r2SCAN on HSE06 geometries run on β-gallia, substitutional Cd impurity at the Ga site (Cd_Ga), charge +1, spin 1, on the Ga site with 6 O at a mean 2.00 Å, about Cs symmetry, nucleus: Ga with 4 O at 1.82 to 1.89 Å, 3.33 Å from the atom with the most spin finished: ⁶⁹Ga quadrupolar coupling constant CQ = 21.2 MHz, ∫(ρ↑ − ρ↓) dV over the atom's Voronoi cell = -0.002 electrons
PBEsol on r2SCAN+rVV10 geometries run on perovskite SrTiO3 with 2 Bi for Sr and 2 Sc for Ti in 8 formula units, one quasi-random cell, stress-free, space group Cc, pseudocubic axes a ≤ b ≤ c (remark: not checked against measurements) finished: mean Born dynamical charge of bismuth in the a direction = 4.63 e, avg. Bi Born effective charge (BEC, bb component) = 4.17 e, site-averaged BEC of Bi along c = 4.17 e, mean Born dynamical charge of strontium in the a direction = 2.48 e, avg. Sr Born effective charge (BEC, bb component) = 2.67 e, site-averaged BEC of Sr along c = 2.67 e
rev-vdW-DF2 run on adjacent Ga_B + H_ads pair in freestanding 1L h-BN (remark: the conduction band edge is a weakly bound state; such values missed their lab check) finished: (0/+1) defect level below the bottom of the conduction band = 4.08 eV, (-1/0) defect level below the bottom of the conduction band = 2.54 eV
HSE06 on r2SCAN geometries run on amorphous mixed oxide of indium, gallium and zinc in the atomic proportions 2:1:1, In atom (with a share of the trapped electrons; neighbours O at 2.13, 2.16, 2.24 and 2.28 Å; nearest metal Zn at 2.85 Å; 1.81 Å from the defect) at an O vacancy (charge 0; the missing O was bonded to 3 In and 1 Zn; nearest metals In at 1.8 Å, Zn at 2.1 Å, In at 2.3 Å, In at 2.3 Å and Ga at 3.3 Å) (remark: such values missed their lab check, which had only other elements; a learned potential made the glass) finished: ¹¹⁵In NQCC (C_Q) = -360 MHz, EFG asymmetry parameter η = 0.43
r2SCAN on HSE06 geometries run on α-quartz SiO2 (P3221), C on Si's site next to Zr on Si's site, charge -1, spin 1/2, about C1 symmetry, nucleus: Si with 4 O at 1.60 to 1.62 Å, 2.54 Å from the atom with the most spin (remark: a lower, rearranged state exists; the isotropic part lacks core polarization) finished: isotropic hyperfine constant a(²⁹Si) = -22.2 MHz, axial component b of the ²⁹Si hyperfine tensor (A∥ = a + 2b) = -2.09 MHz
ωB97X-D3(BJ) run on gas-phase reaction of RhH(PF3)3 with SiH4 giving the oxidative-addition product RhH2(SiH3)(PF3)3 finished: atomic charge of Rh in the first reactant from Hirshfeld population analysis = -0.06 e, bond distance d(Si–H) (reactant 2, reacting bond) = 1.48 Å, Mayer bond order of the reacting Si-H bond in the second reactant = 0.96, Hirshfeld partial charge on the Si atom of the second reactant = 0.29 e
B3LYP-D4/C-PCM run on F⁻-induced Ge–N scission under aqueous conditions in the GeF3-NH2 cluster model of an oxidized germanium nitride surface, plus 3 explicit H2O, etchant conc. 1 M, proceeding associatively (remark: this method missed its lab check) finished: Gibbs free energy increase at 25 °C between the two points that define the ωB97M-V barrier = 73.2 kJ/mol
HSE06-D3(BJ)//r2SCAN+rVV10 run on hydroxylated α-Al2O3(0001), with 15.3 bridging OH per nm², reaction O-H* + O-AlBr2* → (O)2AlBr* + HBr (later ligand exchange; following O-H* + AlBr3 → O-AlBr2* + HBr; the grafted Al is bonded to one O and two OH of the surface), 1.37 nm² cell (remark: r2SCAN+rVV10 missed its lab check on barriers) finished: activation barrier = 0.47 eV, reverse barrier height with respect to an intermediate = 0.19 eV, overall activation energy, largest rise from any state to a later one, with desorption included = 0.87 eV
LAK on r2SCAN geometries run on amorphous ternary oxide containing gallium and zinc in a mole ratio of 1 to 5, O atom (bonded to 1 Ga and 2 Zn at 1.80 to 1.98 Å), quenched sample no. 6, free of defects (remark: such values missed their lab check; a learned potential made the glass) finished: C_Q(¹⁷O) = 4.01 MHz
PBEsol on HSE06 geometries run on baddeleyite-type hafnium dioxide, substitutional Si impurity at the Hf site adjacent to a substitutional Lu impurity at the Hf site (Si_Hf–Lu_Hf), spin-1/2 center with charge 0 and roughly C1 symmetry (remark: a lower, rearranged state exists) finished: spin population summed over all Hf atoms = -0.01 electrons, spin population summed over all Lu atoms = 0.01 electrons, spin population summed over all O atoms = 1.01 electrons, spin population summed over all Si atoms = 0.00 electrons
LAK on r2SCAN geometries run on amorphous ternary oxide containing indium and zinc in a mole ratio of 1 to 5, O atom (bonded to 4 Zn; 2.07 Å from the defect) at interstitial H (charge +1; as a hydroxyl; nearest metals Zn at 2.4 Å, Zn at 2.5 Å, Zn at 2.5 Å, Zn at 2.6 Å and Zn at 2.6 Å) (remark: such values missed their lab check; a learned potential made the glass; includes a lasting rearrangement of the glass) finished: C_Q(¹⁷O) = 2.59 MHz
ωB97M-V/SMD//B3LYP-D4 run on second intermediate in the aqueous cleavage of the Ge-N bond of GeF3-NH2 (a cluster model of the oxidised surface of a nitride of Ge) by HCl, 3 further explicit waters, etchant at 1 mol/L, its parts already together, associative path; at this point: adduct finished: Wiberg bond index of the Ge–N bond to the leaving group = 0.61, IAO net charge q(Ge) of the central atom = 1.71 e, leaving N atom charge (IAO) = -0.76 e, bond order (Wiberg) of the new Ge–Cl linkage = 0.87